{"compound": "interstitial Rh atom in a-SiO₂ with an OH:Si ratio of 1:6", "system": "mean over cells' lowest sites", "method": "HSE06 on r2SCAN geometries", "remark": "not checked against measurements; the glass is a bond-switching model", "(2+/+) level relative to the valence band maximum [eV]": 1.86, "(+/0) level relative to the valence band maximum [eV]": 4.36, "(0/-) level relative to the valence band maximum [eV]": 5.45}
{"compound": "hafnium oxide", "space_group": "Pca2₁", "system": "N substitutional on O neighboring a Ta substitutional on Hf, in its lowest form at each charge", "method": "r2SCAN", "remark": "its two charges lie on unlike sites or axes; not checked against measurements", "(+/0) level relative to the valence band maximum [eV]": 0.91, "pressure coefficient of ε(+1/0) − E_V [meV/GPa]": 2, "pressure coefficient of E_C − ε(+1/0) [meV/GPa]": 10}
{"compound": "Ga₇AlAs₈", "space_group": "F4̄3m", "system": "Ta substitutional on Al, an ordered alloy", "method": "DD-RSH-CAM", "remark": "spin-orbit coupling matters here, and is left out; less sure for a partly filled d or f shell; a charge may not be stable", "(2+/+) level relative to the valence band maximum [eV]": 0.19, "(2+/+) level's depth below the conduction band minimum [eV]": 1.52}
{"compound": "cubic scandium oxide", "system": "Pd substitutional on Sc, on the 8a site with 6 O neighbours at a mean 2.12 Å", "method": "HSE06", "remark": "less sure for a partly filled d or f shell; the host's gap may be too narrow", "(+/0) level relative to the valence band maximum [eV]": 2.38, "(+/0) level's depth below the conduction band minimum [eV]": 3.33, "(0/-) level relative to the valence band maximum [eV]": 2.69, "(0/-) level's depth below the conduction band minimum [eV]": 3.02, "(-/2-) level relative to the valence band maximum [eV]": 4.06, "(-/2-) level's depth below the conduction band minimum [eV]": 1.65}
{"compound": "magnesium aluminate spinel", "space_group": "Fd3̄m", "system": "Zn at an interstitial site", "method": "r2SCAN with HSE06 band edges", "remark": "a lower state may be missing; a charge may not be stable; the host's gap may be too narrow", "(0/2-) level relative to the valence band maximum [eV]": 7.01, "(0/2-) level's depth below the conduction band minimum [eV]": 0.18}
{"compound": "rhombohedral LaAlO3", "space_group": "R-3c", "system": "Rh on Al's site", "method": "HSE06", "remark": "less sure for a partly filled d or f shell; r2SCAN misplaces the host's 4f levels; the host's gap may be too narrow", "(-/2-) level relative to the valence band maximum [eV]": 5.00, "(-/2-) level's depth below the conduction band minimum [eV]": 0.48}
{"compound": "zinc-blende SiGe", "space_group": "F-43m", "system": "vacancy of Ge next to interstitial H, an ordered alloy, net spin 1 μB at charge 0 and 0 μB at charge -1", "method": "HSE06", "remark": "the same atoms are lower as another defect; the spin is unsure", "(0/-) level relative to the valence band maximum [eV]": 0.45, "(0/-) level's depth below the conduction band minimum [eV]": 0.64}
{"compound": "Al₈SbAs₇", "space_group": "F4̄3m", "system": "Au substitutional on Al, an ordered alloy, on the 16e site with 3 As + 1 Sb neighbours at a mean 2.49 Å", "method": "HSE06", "remark": "spin-orbit coupling matters here, and is left out; less sure for a partly filled d or f shell", "(+/0) level relative to the valence band maximum [eV]": 0.21, "(+/0) level's depth below the conduction band minimum [eV]": 1.45, "(0/-) level relative to the valence band maximum [eV]": 0.57, "(0/-) level's depth below the conduction band minimum [eV]": 1.10}